| Compound | Symmetry | Method | Enthalpy of formation [eV atom⁻¹] |
|---|---|---|---|
| Na$_2$Cu$_2$NpSe$_4$ (sodium copper neptunium selenide) | C2/m, no. 12 | r2SCAN | -1.13 |
| MnCoGa | I4mm | r2SCAN | -0.26 |
| LaCu$_3$Te$_3$ (lanthanum copper telluride) | R$\bar{3}$, no. 148 | r²SCAN+rVV10 | -0.66 |
| HfTi$_3$As$_2$ (hafnium titanium arsenide) | I4mm, no. 107 | r2SCAN | -0.95 |